First-principles data

Compound; Symmetry; Case; Functional; Remark; Result
ZrGe₄SiN₈; R3m; -; PET-OMat-S (machine-learned potential); -; "elastic constant C44 119.5 GPa; Poisson's ratio (Hill average) 0.231; longitudinal speed of sound in a polycrystal 7.919 km/s; transverse speed of sound in a polycrystal 4.684 km/s; elastic Debye temperature 702.1 K"
Th4N4Br3Cl; I4mm; -; LAK; -; hole mass (harmonic mean over directions) 1.077 m_e
Ru2PtNi; P4mm; -; MACE-MPA-0 (machine-learned potential); -; formation energy 0.0 eV per atom
CuTi₂Ge; P4/mmm; using the Ti₂CuSn cell parameters; PET-OMat-S (machine-learned potential); without LO-TO splitting; highest zone-center phonon 267 cm⁻¹